HSE06 gives SrCaPtAu (space group F-43m) a calculated band gap of 0.0 eV. PBEsol predicts that SrAgIn (space group Imm2, #44) (-0.75% equibiaxial strain in (001)) (remark: without LO-TO splitting) has an ω_max(Γ) of 141 cm^-1. SevenNet-0 (machine-learned potential) gives Rh5Zn (space group P4/mmm, #123) (+0.8% equibiaxial strain in (001)) a lowest ω_opt(Γ) (< 0 if imaginary) of 61.79 cm^-1. r2SCAN gives ScAuGaAl4 (space group P4/mmm, #123) a ρ_ab (phonon-limited, 300 K) of 20.65 μΩ-cm, a ρ_c (phonon-limited, 300 K) of 35.61 μΩ-cm, an electron-phonon coupling strength λ of 0.565 and a 300 K electron mean free path of 7.298 nm. PBEsol predicts that La2AuCuGe2 (space group P3m1, #156) has a N(E) within ~0.2 eV of E_F of 0.438 states/eV per atom, a polycrystalline shear modulus in the Voigt-Reuss-Hill approximation of 42.69 GPa, a Young's modulus (Voigt–Reuss–Hill average) of 109.7 GPa, a c11 of 170.8 GPa, a c12 of 66.26 GPa and a c13 of 64.09 GPa. RPA@r²SCAN predicts that AlSb (space group P63/mmc, #194) has an energy relative to zinc blende of 259.1 meV atom⁻¹. HSE06 predicts that Ga3B2P3Sb2 (space group R3m, #160) ((0001) plane strained biaxially by +1%, remaining dimensions unchanged) has a N(E) within ~0.2 eV of E_F of 0.060 states/eV per atom, an energy relative to the unstrained structure of 2.487 meV atom⁻¹ and a ⟨σ_∥⟩ (tension positive) of 1.967 GPa. GFN1-xTB (tight binding) gives Al2In2NP2As (space group Pm, #6) a polycrystalline shear modulus in the Voigt-Reuss-Hill approximation of 24.73 GPa, a Young's modulus (Voigt–Reuss–Hill average) of 66.19 GPa, a highest Γ-point phonon frequency of the simulation cell of 514.0 cm^-1, a mixing energy relative to Al4NP2As and In4NP2As in the Pm structure of -228.7 meV atom⁻¹, a ν_H of 0.338 and a Vickers hardness H_V from an empirical formula of 3.735 GPa. r2SCAN gives Zr2TiNbGe2 (space group P-4m2) a V/N of 18 Å3/atom. revTPSS gives MoAl (space group P4/nmm, #129) a calculated band gap of 0.0 eV. HSE06 gives Ta2Nb2CN (space group P3m1) (+1% biaxial strain in the (11-20) plane) a N(E) within ~0.2 eV of E_F of 0.317 states/eV per atom, an energy relative to the unstrained structure of 4.399 meV atom⁻¹ and a ⟨σ_∥⟩ (tension positive) of 5.160 GPa. LC-ωPBE predicts that Pb2GeTe2F2 (space group P-4m2, #115) has a V/N of 25 Å3/atom. HSE06 gives ZrCuAl2 (space group P4/mmm) (remark: doubtful: it includes the strain energy of another functional's geometry) an enthalpy of formation of -0.5 eV atom⁻¹. r2SCAN predicts that 3C-SiC (space group F-43m, #216) ((111) plane strained biaxially by +1%, remaining dimensions unchanged) has a calculated minimum direct band gap of 4.973 eV. When unstrained SiC (cubic, F-43m) is measured, the smallest direct gap is 6.0 eV (300 K). BLYP+D3(BJ) gives Ba2MgS2Br2 (space group I4/mmm, #139) a c13 of 20.37 GPa, a c33 of 73.21 GPa, a c44 of 9.23 GPa, a ν_H of 0.303, a polycrystalline longitudinal sound velocity of 3.936 km s⁻¹ and an isotropic aggregate V_S of 2.093 km s⁻¹. N12 predicts that Na2Mg2AsSb (space group P4mm) has an elastic Debye temperature θ_D of 282.9 K. HSE06 predicts that SrAgZn (space group Imm2, #44) has a N(E) within ~0.2 eV of E_F of 0.485 states/eV per atom. HSE06 predicts that SrCaOTe (space group P63mc, #186) has a m_e* of 0.36 mₑ. r2SCAN gives Au3NbSe2Te2 (space group Cmm2, #35) (lattice fixed to that of Ag3NbSe2Te2) (remark: without LO-TO splitting) an ω_max(Γ) of 276 cm^-1. PBEsol gives BaAlGaSn2 (space group I-4m2) a V/N of 27 Å3/atom. r2SCAN predicts that InGa2 (space group Fd-3m, #227) (lattice fixed to that of MgGa2) has an average nearest-neighbour interatomic distance of 2.844 Å and an average In-site bond length (16 nearest neighbors) of 3.188 Å. PBEsol0 gives ordered Sn0.5Ge0.5Se2 (space group P-42c, #112) a calculated band gap of 1.8 eV. PBEsol+DMFT gives AlVW (space group P3m1, #156) a calculated band gap of 0.0 eV. vdW-DF3-opt1 predicts that AsTe2 (space group C2/m) (+4.5% shear strain between [001] and [010]) has a lowest ω_opt(Γ) (< 0 if imaginary) of 46.64 cm^-1.